one Cu atom on a free-standing octahedral (1T) SnS2 monolayer missing one S atom from its upper face
functional: rev-vdW-DF2 on r²SCAN+rVV10 geometries
remark: not checked against measurements
activation energy for passing through the sheet from above, starting from the landing site: 1.29 eV
Eb(bottom→top) through the sheet, referenced to the landing site: 1.94 eV

one Cd atom on a free-standing 1H-WSe2 monolayer with a top-bottom Se vacancy pair at the closest possible separation
functional: r²SCAN+rVV10
remark: not checked against measurements
through-sheet diffusion barrier from where the atom lands: 2.77 eV

Ti adatom on a free-standing 1T-ZrS2 monolayer with a nearest-neighbour S divacancy across the layer, one vacancy in the top and one in the bottom face
functional: HSE06+rVV10 on r²SCAN+rVV10 geometries
remark: not checked against measurements; the empty opening is metastable
through-sheet diffusion barrier from where the atom lands: 1.50 eV
permeation barrier across the sheet, referenced to the lowest-energy site: 1.54 eV

one K atom on a free-standing graphene membrane from which one C atom has been removed
functional: r²SCAN+rVV10
remark: not checked against measurements
through-sheet diffusion barrier from where the atom lands: 8.77 eV